Calculated properties

We ran LDA on r2SCAN+rVV10 geometries on a free-standing (001) slab of monoclinic (P21/c) ZrO2 with 6 cation layers (2×1, bare, 1 Hf for Zr per cell (54 Å²), dopants in the cation layer just beneath the outermost one) (remark: not checked against measurements) and found that its solution energy (taking up monoclinic HfO2 and giving off monoclinic ZrO2) is 0.007 eV per Hf and its vacuum-level offset of the doped film minus that of the undoped film (dopant-side face relative to the opposite face) is 0.02 eV.

We ran LDA on r2SCAN+rVV10 geometries on a free-standing (0001) film of 6 cation layers cut from hexagonal (P-3m1) La2O3 (indexed on a 3.9 × 3.9 × 6.1 Å cell, 2×2 cell, bare, doped with 1 Hf for La and 1 N for O per 53 Å² cell, dopants in the outermost cation layer) (remark: not checked against measurements; includes a lasting rearrangement of the host) and found that its solution energy (taking up monoclinic HfO2 and NH3 and giving off hexagonal La2O3 and H2O) is 2.843 eV per Hf and its vacuum-level offset of the doped film minus that of the undoped film (dopant-side face relative to the opposite face) is -0.42 eV.